Computed values

compound; case; functional; remark; result
the aqueous cleavage of the Si-O bond of Si(OH)3-OB(OH)3⁻ (a cluster model of borosilicate glass) by two HF; 3 further explicit waters, etchant at 1 mol/L, its parts already together, associative path; r²SCAN-D4/SMD//B3LYP-D4; this method missed its lab check; "Gibbs free energy of the reactant complex relative to the separated reactants at 25 °C -24.9 kJ/mol; Gibbs free energy change at 25 °C from the separated reactants to transition state 1 (Si-F bond-forming step) 20.9 kJ/mol; ΔG for forming the first intermediate, an adduct, from the separate reactants at 25 °C 14.8 kJ/mol; ΔG(separated reactants → TS2) at 25 °C (H transfer) 42.2 kJ/mol; Gibbs free energy change from the separated reactants to the second intermediate, an adduct, at 25 °C -7.6 kJ/mol; free energy of the third transition state (Si-O bond breaking) with respect to the isolated reactants at 25 °C 1.3 kJ/mol"
amorphous indium gallium oxide with an atomic In:Ga ratio of 2:1; "O atom (neighbours Ga at 1.82 Å (which has 4 O), In at 2.09 Å (6 O), In at 2.16 Å (4 O); 3.12 Å from the defect) at an O vacancy (charge +1; the missing O was bonded to 2 In and 1 Ga; nearest metals In at 2.0 Å, Ga at 2.0 Å, In at 2.0 Å, In at 3.5 Å and In at 3.9 Å)"; LAK on r²SCAN geometries; "a learned potential made the glass; the structure isn't a minimum in HSE06; it may ionize in a larger cell; this form is never the stable one in HSE06"; "Ns↑ − Ns↓ in the atom's PAW sphere 0.008 electrons; atomic p spin population (PAW sphere) 0.045 electrons"
amorphous In-Ga-Zn oxide (In:Ga:Zn = 1:4:1); O atom (bonded to 1 In, 1 Ga and 2 Zn at 1.85 to 2.41 Å), defect-free, quenched sample 4; r²SCAN; "such values missed their lab check; a learned potential made the glass"; "¹⁷O quadrupole coupling C_Q (eQV_zz/h) 3.41 MHz; EFG tensor asymmetry 0.71"
OH/H-terminated AlN(10-10) (one OH on each top-layer Al, one H on each top-layer N); Al atom (bonded to 2 C and Cl, and to O of the surface) of intact adsorbed AlMe2Cl, coverage = 1.08/nm2; r²SCAN on r²SCAN+rVV10 geometries; the surface is metastable, as it has a lower form; "atoms-in-molecules (AIM) charge on Al in the ground state 2.34 e; final-state partial charge on Al from Bader analysis, including the charge of the core hole 2.48 e; increase in the adsorbate's Bader electron population with the core hole (an overestimate of the charge transfer) 0.14"